First-principles data

Compound & Symmetry & System & Method & Remark & Result & measured \\
\hline
(100) Au1 Li1 S2 surface & C2/m, No. 12 & 10.1 Å film & SCAN & - & EA 5.29 eV & - \\
(10-10) Al5 Cu1 Y3 surface & P-62m, No. 189 & 12.0 Å film & LDA & doubtful & density of electronic states g(E) within roughly 0.2 eV on either side of the Fermi level 0.508 states/eV per atom & - \\
O2 Si1 & P1, No. 1 & neutral $\mathrm{B_{i}}$, 24-atom cell & HISS & - & theoretical width of the largest electronic gap close to E$_{F}$ 3.743 eV; theoretical energy gap between occupied and unoccupied states 3.505 eV; net magnetic moment of the simulation cell (spin only) 1 μB; largest local magnetic moment (spin contribution) 0.172 μB & undoped O2 Si1 (phase not stated): band gap 9.0 eV (300 K) \\
ordered GaSe$_{0.5}$S$_{0.5}$ & R3m, No. 160 & $\mathrm{Sb_{S}}$, 1 in 7 & r²SCAN+rVV10 & doubtful: it includes the strain energy of another functional's geometry & substitution energy 2.19 eV & - \\
Ca2 Cl2 S1 & R-3m, No. 166 & nanosheet, 3 layers & TASK & - & EA 2.30 eV & - \\
Ga2 Ge4 La3 & - & (001) thin film, about 8 Å thick (on the ordered crystal's own axes) & PBEsol & - & density of electronic states g(E) within roughly 0.2 eV on either side of the Fermi level 0.485 states/eV per atom & - \\
(110) Ga1 Pt2 Sb1 Ti2 surface & I-42d, No. 122 & 8.6 Å film & PBEsol & - & E$_{surf}$ 1.83 J m⁻² & - \\
Cs2 F6 Fe1 Rb1 & Fm-3m, No. 225 & $\mathrm{Mn_{Fe}}$, 1 in 4 & PBEsol & doubtful: the moment doesn't fit the electron count, so bands are partly filled on this k-mesh & net magnetic moment of the simulation cell (spin only) 18.87 μB; largest local magnetic moment (spin contribution) 4.037 μB & - \\
ordered Hf$_{0.75}$Zr$_{0.25}$SSe & P2/m, No. 10 & - & PBEsol & - & theoretical width of the largest electronic gap close to E$_{F}$ 0.409 eV; theoretical energy gap between occupied and unoccupied states 0.409 eV & - \\
(101) Ni1 Pt4 V5 surface & P4/mmm, No. 123 & 7.9 Å film & BEEF-vdW & - & density of electronic states g(E) within roughly 0.2 eV on either side of the Fermi level 1.213 states/eV per atom & - \\
BaCo2Si2 & - & (101) film, about 11 Å thick (on the ordered crystal's own axes), with Ge for the outermost Si & PBEsol+DMFT & - & maximum long-time d-shell magnetic moment in the paramagnetic phase 0.403 μB; maximum short-time (τ = 0) d-shell moment 1.398 μB; mass enhancement factor 1.380 & - \\
Ca1 O6 Ra2 Se1 & Fm-3m, No. 225 & - & MS0 & doubtful: it includes the strain energy of another functional's geometry & heat of formation -2.28 eV/atom & - \\
In1 La4 Zn2 & R-3m, No. 166 & - & SevenNet-0 (machine-learned potential) & - & elastic stiffness coefficient c$_{44}$ 8.50 GPa; ν$_{VRH}$ 0.379; polycrystalline P-wave velocity 2.771 km s⁻¹; shear sound speed (polycrystalline) 1.222 km s⁻¹; Debye characteristic temperature from elastic data 130.4 K & - \\
(11-20) Ba2 Cu1 Zn1 surface & R3m, No. 160 & 4.5 Å film & r²SCAN+SOC & - & vacuum work function 2.43 eV & - \\
Ta4Nb3N7 & P-6m2 & - & HSE06 & - & heat of formation -1.34 eV/atom & - \\
InSnBi & P3m1 & - & r2SCAN & - & volume per atom 28.7 A^3/atom & - \\
rhombohedral LaGaO$_{3}$ & - & - & DD-PBE0 & - & theoretical width of the largest electronic gap close to E$_{F}$ 5.938 eV; theoretical energy gap between occupied and unoccupied states 5.938 eV & LaGaO3 (orthorhombic perovskite, Pnma): band gap 4.4 eV \\
WMo3P6As2 & Cm & Te substituting for P (site 2 of 6), 1 in 18 & r2SCAN & - & density of electronic states g(E) within roughly 0.4 eV on either side of the Fermi level 0.175 states/eV per atom & - \\
Br2 Cl4 Os1 Rb2 & I4/mmm, No. 139 & - & LDA & doubtful: it includes the strain energy of another functional's geometry & heat of formation -1.30 eV/atom & - \\
Ta2Mo5 & R-3m & (0001) surface, 19.3 Å film & HSE06 & - & density of electronic states g(E) within roughly 0.2 eV on either side of the Fermi level 0.441 states/eV per atom & - \\
tetragonal SrCuO$_{2}$ & - & - & PBEsol & - & density of electronic states g(E) within roughly 0.4 eV on either side of the Fermi level 0.218 states/eV per atom; Hill-averaged shear modulus G$_{H}$ 71.18 GPa; polycrystalline Young's modulus (Hill) 179.0 GPa; elastic stiffness coefficient c$_{11}$ 270.3 GPa; elastic stiffness coefficient c$_{12}$ 126.7 GPa; elastic stiffness coefficient c$_{13}$ 47.96 GPa & - \\
Al1 Mo6 Ti2 & C2/m, No. 12 & - & r2SCAN & - & cell length a 13.14 angstrom; b lattice parameter 4.438 angstrom; cell length c 5.200 angstrom; theoretical density 8.230 g/cc; mean nearest-neighbor separation 2.668 angstrom; lattice angle β of the conventional cell 111.6 ° & - \\
Tl3AsSe3 & R3m & (11-20) surface, 4.9 Å film & HSE06@PBE & - & IP 4.90 eV & - \\
Ni1 Si2 Y1 Zn1 & I-4m2, No. 119 & - & r2SCAN & - & volume per atom 15.7 A^3/atom & - \\